* Σ49 (853)[-111] symmetric tilt grain boundary in fcc Al: RPBE (remark: not checked against measurements) ideal work of separation 1.27 J m-2
* methylated amorphous SiO2 (a model of SiOCH), with 2.8 Si-CH3 and 1.4 OH per nm², reaction [C4H7O2]* + Ru(EtCp)2 → EtCp* + [C4H7O2]Ru(EtCp) (Ru(EtCp)2 = bis(ethylcyclopentadienyl)ruthenium) at a full inhibitor layer of butanoic acid (bound by nPrCOOH + OH* → C4H7O2* + H2O; 0.7 per nm²), 1.45 nm² cell, gas at 10 Pa: transition-state theory on HSE06-D3(BJ)//r2SCAN+rVV10 (remark: not checked against measurements; a higher saddle may lie on the way; from a constrained structure, not a true saddle; one patch of a glass that a learned potential made; the slab may have a lower form; with estimated vibrations) lg(k/s⁻¹) for the reaction starting from the adsorbed state, 250 °C -17.1
* amorphous mixed oxide of indium, gallium and zinc in the atomic proportions 3:1:2, O atom (bonded to 2 In, 1 Ga and 1 Zn; 3.15 Å from the defect) at interstitial H (charge +1; as a hydroxyl; nearest metals In at 2.6 Å, In at 2.6 Å, In at 2.7 Å, Ga at 2.8 Å and Ga at 2.9 Å): r2SCAN (remark: such values missed their lab check; a learned potential made the glass) ¹⁷O C_Q 3.90 MHz, electric field gradient asymmetry parameter 0.43
* monoclinic O2Zr (space group P2_1/c, No. 14), interstitial H next to interstitial H, charge +1, spin 1/2, about C1 symmetry, nucleus: Zr with 7 O at 2.13 to 2.25 Å and 1 H at 2.39 Å, with the most spin: HSE06 (remark: not checked against measurements; this charge is never the stable one) C_Q(⁹¹Zr) -14.8 MHz, asymmetry parameter η 0.70
* a-InGaZnO4 model prepared by cooling at 3 K/ps, O atom (bonded to 3 Ga; 3.82 Å from the defect) at interstitial H (charge -1; as H on metal; nearest metals Zn at 1.7 Å, In at 1.8 Å, In at 2.8 Å, Ga at 3.3 Å and Zn at 3.5 Å): r2SCAN (remark: not checked against measurements; a learned potential made the glass; usually not the lowest form at this charge; without the cell's charged background, about 0.2 eV higher per unit of positive charge; with the core hole its sign may differ) initial-state O 1s core-level shift (CLS) from the mean O binding energy in the defect-free film 0.50 eV, initial-state contribution to the O 1s binding energy shift, referenced to the same atom with no defect present -0.02 eV
* CH2NC(CH3)NC on the (0001) surface of ruthenium: rev-vdW-DF2 (remark: this method missed its lab check) formation energy w.r.t. CH4(g) + NH3(g) + H2(g) 3.95 eV
* P42/nmc-phase Hf0.5Zr0.5O2 whose cation sites are 6.25% Yb and whose O sites are 1.56% vacant, the vacancies compensating the dopant, fully relaxed, single Hf15Zr15Yb2O63 SQS: r2SCAN+rVV10 (remark: not checked against measurements) average ion-clamped dielectric constant ε_∞ 4.88
* α-AlF3(01-12) with one added AlF3 unit, reaction AlBr* + F* + SiBr4(g) → AlBr2* + SiFBr3(g) at the added Al atom (originally bonded to 5 F), 1.92 nm² cell: ωB97M-V//r2SCAN+rVV10 (remark: not checked against measurements; a state may be metastable) energy of reaction for ligand uptake -0.11 eV
* diamond cubic Si (space group Fd-3m, No. 227), substitutional Zn impurity next to a substitutional N impurity, charge 0, spin 1/2, about Cs symmetry, nucleus: Si with 4 Si at 2.36 to 2.38 Å, 3.86 Å from the atom with the most spin, mean of 2 alike: PBEsol on HSE06 geometries local spin population from Voronoi analysis 0.026 electrons
* InP (F-43m) with Si on 6.25% of the In sites (1.2×10²¹ cm⁻³), periodic array of neutral dopants, at the undoped r2SCAN+rVV10 lattice: r2SCAN (remark: not checked against measurements; rough, as the carriers share unlike valleys) mean normal strain (ε_xx + ε_yy + ε_zz)/3 on freeing the cell -0.365 %, ratio of linear lattice strain to dopant concentration, ε/N -2.98 Å³, calculated change in E_g due only to the lattice strain from the dopants 0.064 eV
* the Σ21 (541)[-111] symmetric tilt grain boundary in bcc Ta: RPBE (remark: the same calculation in r2SCAN missed its lab check; may depend on the cell's size) interfacial energy of the grain boundary 1.109 J m-2
* CaHfO3 crystallized in a perovskite lattice, biaxially strained (110) film, ε = 0%, space group P-1: r2SCAN+rVV10 (remark: not checked against measurements) average Ca bond length 2.441 Å, minimum bond length around Ca 2.325 Å, effective coordination number (ECN) of calcium 6.4, maximum Ca displacement from the ideal position 0.28 Å, average Hf bond length 2.078 Å, minimum bond length around Hf 2.073 Å
* dissociation of Ge(NH2)⁺ into Ge and NH2⁺ in the gas phase: ωB97M-V//ωB97X-D3(BJ) (remark: not checked against measurements; an atom's spin-orbit lowering may be too small) ΔE_diss(0 K) 7.98 eV
* amorphous mixed oxide of indium, gallium and zinc in the atomic proportions 5:1:6, In atom (bonded to 4 O; to 5 O without the defect; 2.33 Å from the defect) at an O vacancy holding one H (charge -1; as H on metal; the missing O was bonded to 1 In, 1 Ga and 1 Zn; nearest metals In at 1.7 Å, In at 2.0 Å, In at 2.3 Å, Zn at 2.3 Å and Zn at 3.7 Å): r2SCAN (remark: not checked against measurements; a learned potential made the glass; the structure isn't a minimum in HSE06; metals trap two of the electrons, and in HSE06 such forms are almost never as stable as charge +1; without the cell's charged background, about 0.2 eV higher per unit of positive charge; with the core hole its sign may differ) initial-state In 1s core-level shift (CLS) from the mean In binding energy in the defect-free film 0.38 eV, initial-state contribution to the In 1s binding energy shift, referenced to the same atom with no defect present 0.03 eV
* O vacancy occupied by two H in amorphous In-Zn oxide with In:Zn = 1:3: DD-PBE0 (remark: a learned potential made the glass; not checked against measurements; in r2SCAN it would probably ionise first at some sites; a larger cell would probably lower r2SCAN's barrier at some sites) std. dev. over sites of the min. single-hop barrier height, 2 H on metals → H on metal + OH, q = 0 0.32 eV
* C2H5C5H4 overlayer on Al–Co-terminated CoAl(110), lateral cell area: 0.91 nm²: RPBE//rev-vdW-DF2 (remark: not checked against measurements) average formation energy per adsorbate with respect to CH4 and H2 gases, 1.1 adsorbates/nm² 7.88 eV, average formation energy per adsorbate with respect to CH4 and H2 gases, 2.2 adsorbates/nm² 8.14 eV, average formation energy per adsorbate with respect to CH4 and H2 gases, 4.4 adsorbates/nm² 8.83 eV